| Crystal | System | Method | Remark | Total electron-impact ionization cross section at 8 eV [Å²] | Total electron-impact ionization cross section at 10 eV [Å²] | Total electron-impact ionization cross section at 12 eV [Å²] | Total electron-impact ionization cross section at 15 eV [Å²] | Total electron-impact ionization cross section at 20 eV [Å²] | Total electron-impact ionization cross section at 30 eV [Å²] |
|---|---|---|---|---|---|---|---|---|---|
| gaseous W(NH2)3 | name: triamidotungsten | binary-encounter-Bethe (BEB) theory on Hartree-Fock orbitals with an ωB97M-V threshold | not checked against measurements; Hartree-Fock's electronic state may differ from DFT's | 0.0898 | 0.493 | 1.46 | 3.07 | 5.94 | 9.81 |
| gaseous Mo(C4H6)(CO)4 | name: (butadiene)tetracarbonylmolybdenum | binary-encounter-Bethe (BEB) theory on Hartree-Fock orbitals with an ωB97M-V threshold | not checked against measurements; Hartree-Fock's electronic state may differ from DFT's | 0.103 | 0.969 | 2.18 | 3.96 | 7.91 | 15.4 |
| gaseous Si(OtBu) | name: (tert-butoxo)silicon | binary-encounter-Bethe (BEB) theory on Hartree-Fock orbitals with an ωB97M-V threshold | not checked against measurements | 0.594 | 1.15 | 1.69 | 2.93 | 6.11 | 10.8 |
| gaseous Mo(OEt) | name: ethoxomolybdenum | binary-encounter-Bethe (BEB) theory on Hartree-Fock orbitals with an ωB97M-V threshold | not checked against measurements; Hartree-Fock's electronic state may differ from DFT's | 0.176 | 0.641 | 1.38 | 2.84 | 5.50 | 9.10 |
| gaseous HfClBr2 | name: dibromochlorohafnium | binary-encounter-Bethe (BEB) theory on Hartree-Fock orbitals with an ωB97M-V threshold | not checked against measurements; Hartree-Fock's electronic state may differ from DFT's | 0.0119 | 0.272 | 0.539 | 2.73 | 6.71 | 11.2 |
| gaseous Mo(CO)(N2) | name: carbonyl(dinitrogen)molybdenum | binary-encounter-Bethe (BEB) theory on Hartree-Fock orbitals with an ωB97M-V threshold | not checked against measurements; Hartree-Fock's electronic state may differ from DFT's; a ground state's spin is unsure | 0.262 | 0.834 | 1.68 | 2.82 | 4.75 | 7.81 |
| gaseous FeCpEt(CO) | name: carbonyl(cyclopentadienyl)(ethyl)iron | binary-encounter-Bethe (BEB) theory on Hartree-Fock orbitals with an ωB97M-V threshold | not checked against measurements; Hartree-Fock's electronic state may differ from DFT's; a ground state's spin is unsure | 0.292 | 0.992 | 1.97 | 3.57 | 7.35 | 13.8 |
| gaseous ZrO | name: zirconium monoxide | binary-encounter-Bethe (BEB) theory on Hartree-Fock orbitals with an ωB97M-V threshold | not checked against measurements; its ionization threshold is unsure; Hartree-Fock's electronic state may differ from DFT's; a ground state's spin is unsure; spin-contaminated | 0.663 | 1.61 | 2.36 | 3.52 | 5.02 | 6.49 |
| gaseous TaO(OMe) | name: methoxooxotantalum | binary-encounter-Bethe (BEB) theory on Hartree-Fock orbitals with an ωB97M-V threshold | not checked against measurements; Hartree-Fock's electronic state may differ from DFT's; spin-contaminated | 0.165 | 0.821 | 1.39 | 2.42 | 4.45 | 7.38 |
| gaseous Mo(NtBu)2 | name: bis(tert-butylimido)molybdenum | binary-encounter-Bethe (BEB) theory on Hartree-Fock orbitals with an ωB97M-V threshold | not checked against measurements; Hartree-Fock's electronic state may differ from DFT's; a ground state's spin is unsure | 0.288 | 0.858 | 1.75 | 4.24 | 10.6 | 20.0 |
| gaseous MoCp(CO)2(NO) | name: dicarbonyl(cyclopentadienyl)(nitrosyl)molybdenum | binary-encounter-Bethe (BEB) theory on Hartree-Fock orbitals with an ωB97M-V threshold | not checked against measurements; its ionization threshold is unsure; Hartree-Fock's electronic state may differ from DFT's | 0.0956 | 1.01 | 2.35 | 4.24 | 8.08 | 15.0 |
| gaseous MeCp | name: methylcyclopentadienyl radical | binary-encounter-Bethe (BEB) theory on Hartree-Fock orbitals with an ωB97M-V threshold | not checked against measurements; its ionization threshold is unsure | 0.00396 | 0.460 | 1.05 | 2.15 | 4.87 | 9.08 |
| gaseous Rh(thd)(CO) | name: carbonyl(2,2,6,6-tetramethyl-3,5-heptanedionato)rhodium | binary-encounter-Bethe (BEB) theory on Hartree-Fock orbitals with an ωB97M-V threshold | not checked against measurements; Hartree-Fock's electronic state may differ from DFT's | 0.0911 | 0.582 | 1.50 | 4.13 | 11.4 | 23.1 |
| gaseous SiF2(NEt2) | name: (diethylamido)difluorosilicon | binary-encounter-Bethe (BEB) theory on Hartree-Fock orbitals with an ωB97M-V threshold | not checked against measurements | 0.000847 | 0.210 | 0.539 | 1.40 | 4.29 | 9.61 |
| gaseous InMe(SH) | name: methyl(sulfanyl)indium | binary-encounter-Bethe (BEB) theory on Hartree-Fock orbitals with an ωB97M-V threshold | not checked against measurements | 0.0903 | 0.495 | 1.42 | 2.93 | 5.61 | 8.75 |
| gaseous TaEt | name: ethyltantalum | binary-encounter-Bethe (BEB) theory on Hartree-Fock orbitals with an ωB97M-V threshold | not checked against measurements; Hartree-Fock's electronic state may differ from DFT's | 0.332 | 1.33 | 2.48 | 4.11 | 6.70 | 9.77 |
| gaseous MoCp(allyl)(CO)2 | name: (allyl)dicarbonyl(cyclopentadienyl)molybdenum | binary-encounter-Bethe (BEB) theory on Hartree-Fock orbitals with an ωB97M-V threshold | not checked against measurements; Hartree-Fock's electronic state may differ from DFT's | 0.217 | 1.04 | 2.60 | 4.96 | 10.2 | 18.7 |
| gaseous SiMe(NC4H8) | name: methyl(pyrrolidino)silicon | binary-encounter-Bethe (BEB) theory on Hartree-Fock orbitals with an ωB97M-V threshold | not checked against measurements | 0.0358 | 0.714 | 1.56 | 3.22 | 7.17 | 12.9 |
| gaseous SiEt2 | name: diethylsilicon | binary-encounter-Bethe (BEB) theory on Hartree-Fock orbitals with an ωB97M-V threshold | not checked against measurements | 0.0108 | 0.679 | 1.40 | 2.86 | 6.24 | 11.0 |
| gaseous Co(acac) | name: (acetylacetonato)cobalt | binary-encounter-Bethe (BEB) theory on Hartree-Fock orbitals with an ωB97M-V threshold | not checked against measurements; Hartree-Fock's electronic state may differ from DFT's | 0.328 | 0.866 | 1.53 | 2.58 | 5.28 | 9.92 |
| gaseous InH(NH3) | name: amminehydridoindium | binary-encounter-Bethe (BEB) theory on Hartree-Fock orbitals with an ωB97M-V threshold | not checked against measurements | 0.379 | 1.26 | 2.08 | 3.25 | 4.81 | 6.79 |
| gaseous Hf(NEt2)3 | name: tris(diethylamido)hafnium | binary-encounter-Bethe (BEB) theory on Hartree-Fock orbitals with an ωB97M-V threshold | not checked against measurements; Hartree-Fock's electronic state may differ from DFT's | 1.18 | 2.14 | 3.49 | 6.93 | 15.9 | 29.4 |
| gaseous Mo(NtBu)(NMe2)2 | name: (tert-butylimido)bis(dimethylamido)molybdenum | binary-encounter-Bethe (BEB) theory on Hartree-Fock orbitals with an ωB97M-V threshold | not checked against measurements; Hartree-Fock's electronic state may differ from DFT's; a ground state's spin is unsure | 0.933 | 1.77 | 3.23 | 6.01 | 12.9 | 23.3 |
| gaseous Li(Me-amd) | name: (N,N'-dimethylacetamidinato)lithium | binary-encounter-Bethe (BEB) theory on Hartree-Fock orbitals with an ωB97M-V threshold | not checked against measurements | 0.332 | 0.864 | 1.64 | 3.17 | 6.68 | 11.7 |
| gaseous Ti(OH) | name: hydroxotitanium | binary-encounter-Bethe (BEB) theory on Hartree-Fock orbitals with an ωB97M-V threshold | not checked against measurements; Hartree-Fock's electronic state may differ from DFT's; a ground state's spin is unsure | 0.571 | 1.20 | 1.79 | 2.70 | 3.92 | 5.29 |
| gaseous ZrCl2(OH) | name: dichloro(hydroxo)zirconium | binary-encounter-Bethe (BEB) theory on Hartree-Fock orbitals with an ωB97M-V threshold | not checked against measurements; Hartree-Fock's electronic state may differ from DFT's | 0.0498 | 0.314 | 0.549 | 1.88 | 4.82 | 8.52 |
| gaseous GeH2(iPr) | name: dihydrido(isopropyl)germanium | binary-encounter-Bethe (BEB) theory on Hartree-Fock orbitals with an ωB97M-V threshold | not checked against measurements | 0.0255 | 0.400 | 0.868 | 2.17 | 5.03 | 9.10 |
| gaseous CH2OMe | name: methoxymethyl radical | binary-encounter-Bethe (BEB) theory on Hartree-Fock orbitals with an ωB97M-V threshold | not checked against measurements | 0.0381 | 0.242 | 0.428 | 0.830 | 2.03 | 4.21 |
| gaseous SiEt3 | name: triethylsilicon | binary-encounter-Bethe (BEB) theory on Hartree-Fock orbitals with an ωB97M-V threshold | not checked against measurements | 0.252 | 0.687 | 1.27 | 2.96 | 7.48 | 14.0 |
| gaseous Ta(SH)4 | name: tetrakis(sulfanyl)tantalum | binary-encounter-Bethe (BEB) theory on Hartree-Fock orbitals with an ωB97M-V threshold | not checked against measurements; Hartree-Fock's electronic state may differ from DFT's | 0.0680 | 0.315 | 1.18 | 4.18 | 9.29 | 15.4 |
| gaseous La(SH) | name: (sulfanyl)lanthanum | binary-encounter-Bethe (BEB) theory on Hartree-Fock orbitals with an ωB97M-V threshold | not checked against measurements; its ionization threshold is unsure; Hartree-Fock's electronic state may differ from DFT's; spin-contaminated | 2.22 | 3.76 | 5.52 | 7.60 | 9.90 | 11.8 |
| gaseous HfH2F | name: fluorodihydridohafnium | binary-encounter-Bethe (BEB) theory on Hartree-Fock orbitals with an ωB97M-V threshold | not checked against measurements; Hartree-Fock's electronic state may differ from DFT's; a structure keeps a stray imaginary mode | 0.00708 | 0.269 | 0.623 | 1.61 | 3.05 | 4.89 |